Computed values

Q³ α-cristobalite SiO2(101) surface (4.9 SiOH nm⁻²), band of the Si-H stretch of SiH2 bonded to N and O (2 modes per cell) at the reacting site after the step O-SiMe3* + SiH2(NEt2)2 → O-SiH2(NEt2)* + SiMe3(NEt2) (earlier: SiMe3(NMe2) binds at O-H and loses NMe2 as HNMe2), 1.6 nm² cell by r2SCAN+rVV10 (remark: such values missed their lab check in r2SCAN+rVV10; the product may have lower forms) → harmonic wavenumber of the band's lowest mode 2214 cm-1, harmonic wavenumber of the band's highest mode 2233 cm-1, harmonic wavenumber (as seen by a field normal to the surface) 2214 cm-1, harmonic wavenumber (as seen by a field parallel to the surface) 2223 cm-1